Formula & Symmetry & System & Theory & Density of states within about 0.2 eV of the Fermi level [states/eV per atom] \\
\hline
Pd1 Ti1 Zn2 & Pmmn, #59 & - & HSE06 hybrid DFT & 0.282 \\
Hf2In2N & R-3m & at 12 GPa & DFT (PBEsol) & 0.358 \\